Computed values

Compound & Symmetry & Case & Functional & Remark & Result \\
\hline
MoC & P-6m2, no. 187 & Bi solute, rich limits set by the pure elements or spontaneous vacancies, ignoring other compounds & PBEsol on r2SCAN geometries & the same calculation in r2SCAN missed its lab check & activation energy for C-vacancy-mediated diffusion at equilibrium under Mo-rich conditions, referenced to the most stable site 6.77 eV; Q (V_C mechanism, equilibrium, C-rich, from the most stable site) 8.12 eV \\
ZrC & Fm-3m & dissolved Rh, rich limits set by the pure elements or spontaneous vacancies, ignoring other compounds & PBEsol on r2SCAN geometries & the same calculation in r2SCAN missed its lab check & activation energy for C-vacancy-mediated diffusion at equilibrium under Zr-rich conditions, referenced to the most stable site 2.22 eV; Q (V_C mechanism, equilibrium, C-rich, from the most stable site) 4.98 eV \\